First-principles data

## PbFCl-type ClOY, (100) surface plane, slab thickness = 3.9 Å
PBE0@PBE results
ionization potential (IP): 8.8 eV